When an unsupported (110) nanosheet of 4 cation layers taken from the Pbcn polymorph of TiO₂ (isostructural with α-PbO₂) (indexed in a 4.5 × 5.5 × 4.9 Å basis, double-sided HF adsorption, 2 per side per 35 Å² cell) is calculated with r2SCAN on r2SCAN+rVV10 geometries (remark: not checked against measurements; these methods wrongly put other TiO2 phases below rutile), the E − E(bulk P42/mnm rutile + free HF) at 0 K is -162.1 meV per cation and the excess energy of the underlying bulk polymorph over bulk rutile (P42/mnm) is -19.5 meV per cation.